Simulation summary

K2MoOCl5 in Pnma, (011) surface, ending in KCl over Cl and OCl by r2SCAN+rVV10 => on-site magnetic moment μ of the outermost Mo atoms 0.38 μ_B
AlMnGe(001) slab in Pnma, #62, terminated by Al over Ge by r2SCAN => on-site magnetic moment μ of the outermost Mn atoms 3.29 μ_B
Ta2NiMg2O8(001) slab in C2/c, #15, terminated by O over 2 O by r2SCAN+U => on-site magnetic moment μ of the outermost Ni atoms 1.67 μ_B
SnFe4Ti(110) slab in F-43m, #216, terminated by a half layer of Fe over TiFe2Sn by r2SCAN => on-site magnetic moment μ of the outermost Fe atoms 2.94 μ_B, on-site magnetic moment μ of the outermost Ti atoms 1.23 μ_B
NiAs-type CrSb(0001) slab, terminated by a half layer of Cr over Sb by r2SCAN => on-site magnetic moment μ of the outermost Cr atoms 3.65 μ_B
C15 Rh2Eu(311) slab, terminated by a half layer of Rh over Eu by r2SCAN => on-site magnetic moment μ of the outermost Rh atoms 0.45 μ_B, on-site magnetic moment μ of the outermost Eu atoms 6.79 μ_B
MoPuB4(010) slab in Pbam, #55, terminated by 2 B over Pu by r2SCAN => on-site magnetic moment μ of the outermost Pu atoms 4.67 μ_B
Mn2BaF6(10-10) slab in P-31m, #162, terminated by a half layer of BaF2 over Mn by r2SCAN+U => on-site magnetic moment μ of the outermost Mn atoms 4.09 μ_B
orthorhombic NbEuO3(011) slab, terminated by a half layer of Nb over O by r2SCAN => on-site magnetic moment μ of the outermost Eu atoms 6.59 μ_B
CoBaS2(010) slab in P-1, #2, terminated by S over Ba by r2SCAN => on-site magnetic moment μ of the outermost Co atoms 2.22 μ_B
α-Cu2P2O7(110) slab in C2/c, #15, terminated by 3 O over Cu by r2SCAN => on-site magnetic moment μ of the outermost Cu atoms 0.64 μ_B
Dy2Cu(SO4)2(TeO3)2 in P-1, (010) surface, ending in O over O and Te by r2SCAN (remark: 4f moments left out) => on-site magnetic moment μ of the outermost Cu atoms 0.69 μ_B